Simulation summary

crystal, space group, system, functional, remark, result
In2GaP2As, No. 8, "neutral Ga vacancy (VGa), 36-atom cell, chemical potentials of the pure elements", PET-OMat-S (machine-learned potential), -, E_f 3.58 eV
Ba2LaRuO6, No. 2, "neutral La antisite on the Ba site (LaBa), cell size N_atoms = 30", vdW-DF, not the ground state, computed max. energy gap near EF 1.460 eV; computed energy gap between occupied and unoccupied states 0.000 eV
Sc4Pt2AgCu, No. 166, "neutral Cu antisite on the Ag site (CuAg), 32-atom cell, chemical potentials of the pure elements", r2SCAN+SOC, doubtful: it includes the strain energy of another functional's geometry, E_f -0.05 eV
RbCa2Cl5, No. 71, "neutral Cu interstitial defect (Cu_i), cell size N_atoms = 32", PBEsol, -, computed max. energy gap near EF 2.625 eV; computed energy gap between occupied and unoccupied states 0.000 eV
InGaCuO4, No. 8, -, HSE06, -, magnetization M 0.14 μB per atom
V7Cr, No. 139, -, LDA, -, density of electronic states g(E) within roughly 0.4 eV on either side of the Fermi level 1.528 states/eV per atom
Bi5SbTe9, P3m1, "neutral Sb interstitial, 45-atom cell, from the pure elements", SOGGA, doubtful: it includes the strain energy of another functional's geometry, E_f 1.44 eV
ordered GaP0.125As0.875, No. 146, "Ge at the As position (GeAs) (site 1 of 3), 1 out of 14", LDA, -, computed energy gap between occupied and unoccupied states 0.000 eV
(100)-oriented ScZrSi surface, No. 129, t_film = 8.0 Å, HSE06, -, computed energy gap 0.00 eV
BeZnTe2, Cm, -, PBEsol, -, elastic Debye temperature θD 266.4 K
LaGaTeSe, No. 6, -, PBEsol, -, E_form -1.22 eV per atom
(001)-oriented AgBS2 surface, No. 15, t_film = 6.9 Å, LDA, -, computed energy gap 2.02 eV
Pt2Pd5Al, No. 55, "neutral Pd antisite on the Al site (PdAl), cell size N_atoms = 32", r2SCAN+SOC, -, density of electronic states g(E) within roughly 0.4 eV on either side of the Fermi level 1.062 states/eV per atom
(110)-oriented BaCd2 surface, No. 74, t_film = 8.8 Å, HSE06, doubtful: it includes the strain energy of another functional's geometry, specific surface energy 0.58 J/m2
(001)-oriented Hf2Pd2Au surface, No. 63, t_film = 9.7 Å, r²SCAN, -, ⟨dNN⟩ 2.709 Å; film thickness measured between the outermost atomic centers 7.279 Å; minimum atomic pair distance r_min 2.661 Å
Hf3Ti2Sb3, No. 193, "neutral Hf antisite on the Ti site (HfTi), 32-atom cell, chemical potentials of the pure elements", OFR2, doubtful: it includes the strain energy of another functional's geometry, E_f 0.23 eV